Computed values

* In4GaP5 (Imm2), -1.2% uniaxial strain along [001]: LAK calculated band gap 1.72 eV; vs observed: unstrained Ga0.2In0.8P (alloy, F-43m): band gap = 1.54 eV (single crystal, 300 K, direct, absorption)
* Sn₃Si₂GeO₁₂ (P2, #3), at 2.5 GPa: r2SCAN calculated band gap 2.74 eV
* Ge4SSeTe2 (Pm), -0.8% biaxial strain in the (001) plane: rev-vdW-DF2 (remark: doubtful: the gap is so narrow that the bands may be crossed or inverted) calculated band gap 0.13 eV
* CrSSe (P3m1, #156), -1.5% biaxial strain in the (0001) plane: rev-vdW-DF2 calculated band gap 0.00 eV
* Mn₂La₂I (P6̄m2, #187): LDA calculated band gap 0.00 eV
* Ga₃In₃P₅As (P3m1, #156), +4.5% shear strain between [1-100] and [0001]: PBE0@PBE calculated band gap 1.33 eV
* InCu₂ScO₄ (P2/m, #10), -1% biaxial strain in the (001) plane: PBE calculated band gap 1.26 eV
* zirconium dibromide, 2D form: HSE06 calculated band gap 1.15 eV